DFT results

Within r2SCAN+rVV10 with HSE06 band edges, the BaSe(100)/WSe2(0001) interface is found to have a valence offset (film less substrate) of -0.00895 eV and a conduction offset (film less substrate) of 1.24 eV. FeAl3Si2(001) on tetragonal GeO2(110) was studied in r2SCAN+rVV10 with HSE06 band edges (remark: this method failed a lab check: a barrier's change between two metals on one substrate), where its electron barrier equals -0.0293 eV and its hole barrier equals 3.78 eV. Ge2As2Te5(0001) with a NdGa2(0001) overlayer was studied in r2SCAN+rVV10 (remark: this method failed a lab check: work of separation), where its work of separation equals 2.20 J/m². Within r2SCAN, an Er3Si5 contact to Si(001) is found to have an interface energy of 0.941 J/m².